Crystal & Symmetry & System & Method & Remark & Result & measured \\
\hline
triclinic Ag3O24Ru2S6Sb & P1 & - & r2SCAN+U & - & modulus of rigidity 17 GPa; modulus of elasticity 44 GPa & - \\
LiPrSi2O6 & C2/c & (110) surface & r2SCAN meta-GGA & 4f levels left out & ionization potential (IP) 7.50 eV & - \\
tetragonal Pt2TaW2 (112) surface & P4/mmm & - & r2SCAN meta-GGA & - & surface energy per unit area 2.47 J m-2 & - \\
hexagonal As7Ho2Ni12 & P-6 & - & r2SCAN meta-GGA & - & bulk modulus B 162 GPa & - \\
rhombohedral AuCd14O48ScTi14Zr2 & R3 & - & r2SCAN meta-GGA & - & bulk modulus B 163 GPa & - \\
monoclinic CaLu5O18Sc5Si & Pc & - & r2SCAN0 & - & net spin moment 0.00 μB per atom & - \\
trigonal O2Sr & P3121 & - & HSE06 hybrid DFT & - & calculated smallest direct gap 5.64 eV & - \\
trigonal La5Li2O26Si6Y3 & P3 & - & r2SCAN meta-GGA & - & stabilisation energy of the self-trapped hole relative to the delocalised hole 1.40 eV; position of the hole polaron level relative to the valence band edge 2.94 eV & - \\
orthorhombic AlCa2Rh2 & Immm & - & r2SCAN meta-GGA & - & mean atomic volume 20.4 Å³ per atom & - \\
monoclinic BiCl4I & C2/c & - & HSE06 hybrid DFT & - & calculated smallest direct gap 3.23 eV & - \\
rhombohedral FLaO & - & oxygen vacancy & the study of a defect in DD-RSH-CAM (with r2SCAN's lattice and size correction) & - & anion vacancy donor level below the conduction band minimum (DD-RSH-CAM) 1.77 eV; DD-RSH-CAM depth of the defect's deepest level from the nearer band edge 2.64 eV & - \\
trigonal AlHfO9Sr3Ta & P3c1 & - & r2SCAN meta-GGA & - & mean atomic volume 12.5 Å³ per atom & - \\
SrTaO3 & Pnma & (011) surface & r2SCAN meta-GGA & - & surface energy per unit area 1.38 J m-2 & - \\
orthorhombic Pt4Si (111) surface & Cmmm & - & DFT-LDA & - & surface energy per unit area 2.04 J m-2 & - \\
hexagonal Co6NbSn3 & P63/m & - & r2SCAN meta-GGA & - & heat of formation 0.16 eV per atom & - \\
monoclinic GdLi2N3Si (20-1) surface & C2/m & - & r2SCAN meta-GGA & perhaps lowered by a distortion & surface energy per unit area 0.85 J m-2 & - \\
tetragonal In2MgS4 (110) surface & I-42m & - & r2SCAN meta-GGA & perhaps lowered by a distortion & surface energy per unit area 0.54 J m-2 & - \\
Cs8Zr4Ti10TaSiAsO35 & P1 & - & r2SCAN meta-GGA & - & modulus of rigidity 30 GPa; modulus of elasticity 75 GPa & - \\
SiO2 & C2/m & - & BEEF-vdW & - & mass density 1.94 g/cm^3 & SiO2 (phase not stated): density 2.65 g/cm³ (crystalline) \\
TaCr2 & Fd-3m & - & r2SCAN meta-GGA & - & mass density 11.56 g/cm^3; energy above the convex hull of competing phases 60 meV/atom; cohesive energy per atom 4.92 eV per atom; total density of states (TDOS) at E_F 0.82 per eV per atom & TaCr2 (C14, P63/mmc): density 11.2 g/cm³ \\
Nb2Mo2MnBeAlSi & Fmmm & - & r2SCAN meta-GGA & - & modulus of rigidity 103 GPa; modulus of elasticity 260 GPa & - \\
Fe4Sb2O9 & P321 & - & r2SCAN+U & - & mass density 4.81 g/cm^3; energy above the convex hull of competing phases 42 meV/atom & - \\
orthorhombic CaN6 & Fddd & neutral nitrogen vacancy & r2SCAN meta-GGA & - & change in total supercell magnetisation on introducing a vacancy 1 Bohr magnetons & - \\
orthorhombic BaLaPd2 & Pmmn & - & r2SCAN meta-GGA & - & weighted surface energy of the Wulff shape 0.44 J m-2; percentage area of the main crystallographic form in the equilibrium habit 53 %; particle flatness (Wulff model) 2.41; degree of elongation of the equilibrium particle shape 1; sphericity Ψ of the equilibrium particle shape 0.79; E_f of a 5 nm nanoparticle -0.591 eV per atom & - \\